{"compound": "Cu2As", "space_group": "P4/nmm", "method": "r²SCAN + SOC", "remark": "not checked against measurements", "ρλ along the a axis at constant λ [×10⁻¹⁶ Ω m²]": 9.48, "resistivity–mean free path product for transport along c, constant-λ approximation [×10⁻¹⁶ Ω m²]": 13.1, "direction-averaged ρ₀λ product (constant mean free path approximation) [×10⁻¹⁶ Ω m²]": 10.4}
{"compound": "ZnPd2", "space_group": "Pnma", "system": "relaxed using the r2SCAN functional, b the shortest axis and c the longest", "method": "PBEsol", "ρλ along the a axis at constant λ [×10⁻¹⁶ Ω m²]": 14.0, "b-axis ρ₀λ figure of merit in the constant-mean-free-path approximation [×10⁻¹⁶ Ω m²]": 26.9, "resistivity–mean free path product for transport along c, constant-λ approximation [×10⁻¹⁶ Ω m²]": 14.8, "product of bulk resistivity and electron mean free path ρ0λ (constant λ, conductivity averaged over directions) [×10⁻¹⁶ Ω m²]": 17.0}
{"compound": "NiSi2", "space_group": "Fm-3m", "system": "r2SCAN structure", "method": "r2SCAN", "resistivity–mean free path product, constant-λ approximation [×10⁻¹⁶ Ω m²]": 13.8}
{"compound": "PdMg3", "space_group": "P6_3/mmc", "system": "r2SCAN-optimized geometry", "method": "HSE06", "ρλ along the a axis at constant λ [×10⁻¹⁶ Ω m²]": 9.93, "resistivity–mean free path product for transport along c, constant-λ approximation [×10⁻¹⁶ Ω m²]": 8.83, "product of bulk resistivity and electron mean free path ρ0λ (constant λ, conductivity averaged over directions) [×10⁻¹⁶ Ω m²]": 9.53}
{"compound": "Ru2BaP2", "space_group": "I4/mmm", "system": "r2SCAN-optimized geometry", "method": "r²SCAN + SOC", "ρλ along the a axis at constant λ [×10⁻¹⁶ Ω m²]": 20.0, "resistivity–mean free path product for transport along c, constant-λ approximation [×10⁻¹⁶ Ω m²]": 35.6, "product of bulk resistivity and electron mean free path ρ0λ (constant λ, conductivity averaged over directions) [×10⁻¹⁶ Ω m²]": 23.4}
{"compound": "AlB2-type CaGa2", "space_group": "P6/mmm", "system": "r2SCAN structure", "method": "PBEsol", "remark": "the lattice has imaginary phonons at 295 K in one or more functionals", "ρλ along the a axis at constant λ [×10⁻¹⁶ Ω m²]": 16.3, "resistivity–mean free path product for transport along c, constant-λ approximation [×10⁻¹⁶ Ω m²]": 14.5, "product of bulk resistivity and electron mean free path ρ0λ (constant λ, conductivity averaged over directions) [×10⁻¹⁶ Ω m²]": 15.7}
{"compound": "Be2Nb3", "space_group": "P4/mbm", "method": "r2SCAN", "remark": "not checked against measurements", "ρλ along the a axis at constant λ [×10⁻¹⁶ Ω m²]": 10.7, "resistivity–mean free path product for transport along c, constant-λ approximation [×10⁻¹⁶ Ω m²]": 7.52, "direction-averaged ρ₀λ product (constant mean free path approximation) [×10⁻¹⁶ Ω m²]": 9.39}
{"compound": "MgZn2-type Ru2Zr", "system": "r2SCAN-optimized geometry", "method": "PBEsol", "ρλ along the a axis at constant λ [×10⁻¹⁶ Ω m²]": 16.6, "resistivity–mean free path product for transport along c, constant-λ approximation [×10⁻¹⁶ Ω m²]": 11.8, "product of bulk resistivity and electron mean free path ρ0λ (constant λ, conductivity averaged over directions) [×10⁻¹⁶ Ω m²]": 14.6}
{"compound": "CrB-type scandium monosilicide", "space_group": "Cmcm", "system": "relaxed using the r2SCAN functional, c the shortest axis and b the longest", "method": "PBEsol", "ρλ along the a axis at constant λ [×10⁻¹⁶ Ω m²]": 39.1, "b-axis ρ₀λ figure of merit in the constant-mean-free-path approximation [×10⁻¹⁶ Ω m²]": 29.1, "resistivity–mean free path product for transport along c, constant-λ approximation [×10⁻¹⁶ Ω m²]": 6.96, "product of bulk resistivity and electron mean free path ρ0λ (constant λ, conductivity averaged over directions) [×10⁻¹⁶ Ω m²]": 14.7}
{"compound": "L12 Rh3Nb", "system": "r2SCAN-optimized geometry", "method": "r²SCAN + SOC", "resistivity–mean free path product, constant-λ approximation [×10⁻¹⁶ Ω m²]": 9.53}
{"compound": "1T-titanium diselenide", "system": "r2SCAN-optimized geometry", "method": "LAK", "remark": "without dispersion, so weakly bound layers or chains may lie too far apart; it has a gap, or nearly one, in some functional, so may be no metal; the lattice has imaginary phonons at 295 K in one or more functionals", "ρλ along the a axis at constant λ [×10⁻¹⁶ Ω m²]": 98.0, "resistivity–mean free path product for transport along c, constant-λ approximation [×10⁻¹⁶ Ω m²]": 638, "product of bulk resistivity and electron mean free path ρ0λ (constant λ, conductivity averaged over directions) [×10⁻¹⁶ Ω m²]": 137}
{"compound": "NiYGe", "space_group": "Pnma", "system": "relaxed using the r2SCAN functional, b the shortest axis and c the longest", "method": "r²SCAN + SOC", "ρλ along the a axis at constant λ [×10⁻¹⁶ Ω m²]": 20.5, "b-axis ρ₀λ figure of merit in the constant-mean-free-path approximation [×10⁻¹⁶ Ω m²]": 11.0, "resistivity–mean free path product for transport along c, constant-λ approximation [×10⁻¹⁶ Ω m²]": 22.4, "product of bulk resistivity and electron mean free path ρ0λ (constant λ, conductivity averaged over directions) [×10⁻¹⁶ Ω m²]": 16.2}
{"compound": "AuCa3N", "space_group": "Pm-3m", "system": "r2SCAN-optimized geometry", "method": "HSE06", "resistivity–mean free path product, constant-λ approximation [×10⁻¹⁶ Ω m²]": 20.0}
{"compound": "Ag2SrGe2", "space_group": "I4/mmm", "method": "r2SCAN", "remark": "not checked against measurements", "ρλ along the a axis at constant λ [×10⁻¹⁶ Ω m²]": 18.8, "resistivity–mean free path product for transport along c, constant-λ approximation [×10⁻¹⁶ Ω m²]": 12.2, "direction-averaged ρ₀λ product (constant mean free path approximation) [×10⁻¹⁶ Ω m²]": 15.9}
{"compound": "Lu3NiGa5", "space_group": "P-62m", "system": "r2SCAN structure", "method": "r²SCAN + SOC", "ρλ along the a axis at constant λ [×10⁻¹⁶ Ω m²]": 30.0, "resistivity–mean free path product for transport along c, constant-λ approximation [×10⁻¹⁶ Ω m²]": 26.0, "product of bulk resistivity and electron mean free path ρ0λ (constant λ, conductivity averaged over directions) [×10⁻¹⁶ Ω m²]": 28.5}
{"compound": "Cu4Sc3Ge4", "space_group": "Immm", "system": "structure optimized with r2SCAN, axes chosen so that c > b > a", "method": "r²SCAN + SOC", "ρλ along the a axis at constant λ [×10⁻¹⁶ Ω m²]": 22.7, "b-axis ρ₀λ figure of merit in the constant-mean-free-path approximation [×10⁻¹⁶ Ω m²]": 27.0, "resistivity–mean free path product for transport along c, constant-λ approximation [×10⁻¹⁶ Ω m²]": 49.5, "product of bulk resistivity and electron mean free path ρ0λ (constant λ, conductivity averaged over directions) [×10⁻¹⁶ Ω m²]": 29.7}
{"compound": "SrRh2Ge2", "space_group": "I4/mmm", "system": "r2SCAN structure", "method": "LAK", "ρλ along the a axis at constant λ [×10⁻¹⁶ Ω m²]": 24.3, "resistivity–mean free path product for transport along c, constant-λ approximation [×10⁻¹⁶ Ω m²]": 16.7, "product of bulk resistivity and electron mean free path ρ0λ (constant λ, conductivity averaged over directions) [×10⁻¹⁶ Ω m²]": 21.1}
{"compound": "Heusler AlTaNi2", "method": "PBEsol", "remark": "not checked against measurements; the lattice has imaginary phonons at 295 K in one or more functionals", "resistivity–mean free path product, constant-λ approximation [×10⁻¹⁶ Ω m²]": 12.0}
{"compound": "α-pentatantalum trisilicide", "space_group": "I4/mcm", "system": "r2SCAN-optimized geometry", "method": "HSE06", "ρλ along the a axis at constant λ [×10⁻¹⁶ Ω m²]": 17.6, "resistivity–mean free path product for transport along c, constant-λ approximation [×10⁻¹⁶ Ω m²]": 16.6, "product of bulk resistivity and electron mean free path ρ0λ (constant λ, conductivity averaged over directions) [×10⁻¹⁶ Ω m²]": 17.3}
{"compound": "PtCaGe", "space_group": "Pnma", "system": "relaxed using the r2SCAN functional, b the shortest axis and c the longest", "method": "HSE06", "ρλ along the a axis at constant λ [×10⁻¹⁶ Ω m²]": 25.3, "b-axis ρ₀λ figure of merit in the constant-mean-free-path approximation [×10⁻¹⁶ Ω m²]": 13.9, "resistivity–mean free path product for transport along c, constant-λ approximation [×10⁻¹⁶ Ω m²]": 17.0, "product of bulk resistivity and electron mean free path ρ0λ (constant λ, conductivity averaged over directions) [×10⁻¹⁶ Ω m²]": 17.6}
{"compound": "MgNi2Sn", "space_group": "Fm-3m", "method": "RPBE", "remark": "not checked against measurements", "resistivity–mean free path product, constant-λ approximation [×10⁻¹⁶ Ω m²]": 8.51}
{"compound": "Os2LuSi2", "space_group": "I4/mmm", "method": "LAK", "remark": "not checked against measurements", "ρλ along the a axis at constant λ [×10⁻¹⁶ Ω m²]": 13.2, "resistivity–mean free path product for transport along c, constant-λ approximation [×10⁻¹⁶ Ω m²]": 9.73, "direction-averaged ρ₀λ product (constant mean free path approximation) [×10⁻¹⁶ Ω m²]": 11.8}
{"compound": "dhcp lanthanum", "system": "r2SCAN-optimized geometry", "method": "HSE06", "remark": "the structure isn't fully relaxed; the lattice has imaginary phonons at 295 K in one or more functionals", "ρλ along the a axis at constant λ [×10⁻¹⁶ Ω m²]": 13.5, "resistivity–mean free path product for transport along c, constant-λ approximation [×10⁻¹⁶ Ω m²]": 11.5, "product of bulk resistivity and electron mean free path ρ0λ (constant λ, conductivity averaged over directions) [×10⁻¹⁶ Ω m²]": 12.8}
{"compound": "Y3Au2", "space_group": "P4/mbm", "system": "r2SCAN structure", "method": "HSE06", "ρλ along the a axis at constant λ [×10⁻¹⁶ Ω m²]": 29.3, "resistivity–mean free path product for transport along c, constant-λ approximation [×10⁻¹⁶ Ω m²]": 20.0, "product of bulk resistivity and electron mean free path ρ0λ (constant λ, conductivity averaged over directions) [×10⁻¹⁶ Ω m²]": 25.3}